DFT results

HSE06 hybrid DFT predicts that V_N-mediated P_N diffusion in alpha-GaN (path: the lowest for long-range travel, charge +1) (remark: a rival form or path lies close; not checked against measurements) has a lowest eigenvalue of the saddle-point elastic dipole tensor relative to the orientation-averaged ground state (positive for lattice expansion) of -3.4 eV, a middle eigenvalue of ΔP = P_saddle − ⟨P_ground state⟩, with ⟨ ⟩ the average over orientations (positive for lattice expansion) of 0.1 eV and a ΔP_max, largest principal elastic dipole of the transition state after subtracting the orientation-averaged ground-state dipole (positive for dilatation of the crystal) of 13.7 eV. LAK on r2SCAN geometries predicts that R3m-phase InGaZnO₄ doped on the O site at H/(H + O) = 6.25 at.% (3.1×10²¹ H atoms/cm³) (crystal with Ga and Zn in separate layers, periodic array of neutral dopants, site beside 1 Ga and 3 Zn, at the undoped r2SCAN lattice, no spin-orbit coupling) (remark: not checked against measurements) has a valence band edge shift due to doping (lowest split component) of -0.306 eV, a weight of the lowest split VBM level in the spectral function of 57 %, a doping-induced shift of the second-lowest sublevel of the split valence band edge of 5.810 eV and a share of the valence-band-edge spectral weight in the second-lowest split level of 8 %. RPBE//rev-vdW-DF2 predicts that Al(N(CH₃)₂)3F/Al₃Ti(110) (Al-terminated) (remark: the same calculation in rev-vdW-DF2 missed its lab check) has a ΔE_form, energy zero set by solid Al and CH₄, NH₃, HF and H₂ gases of 4.43 eV. transition-state theory on optB88-vdW//r2SCAN+rVV10 gives the reaction Ru(EtCp)2 → Ru(EtCp)* + EtCp* (Ru(EtCp)2 = bis(ethylcyclopentadienyl)ruthenium) at a full inhibitor layer of 1-octanethiol (bound by OctSH → C8H17S* + ½ H2; 6.1 per nm²) on bare Cu(111) (1.48 nm² cell, gas at 10 Pa) (remark: not checked against measurements; from a constrained structure, not a true saddle; the inhibitors move aside, over an unknown barrier; with estimated vibrations) a log k (base 10, k in s⁻¹) for the surface reaction from the adsorbed state at 250 °C of -110.1.